Calculated properties

compound, symmetry, method, remark, formation energy [eV/atom]
WHfC2, #74, PET-OMAD-S (machine-learned potential), -, -0.47
AlScN2, #156, AM05, -, -1.61
InNbP2Br2, P2/m, PBE+D3(BJ), -, -0.21
Sc4GeTe7, #164, r²SCAN, doubtful: it includes the strain energy of another functional's geometry, -1.15
Fe4ScGd, #216, PBEsol, not the ground state, -0.13
BiS2, P63/mmc, r2SCAN+D4, -, 0.00
Cu2NiRu, #160, MACE-MPA-0 (machine-learned potential), -, 0.13
VReSTe3, P3m1, PBE+D3(BJ), -, -0.23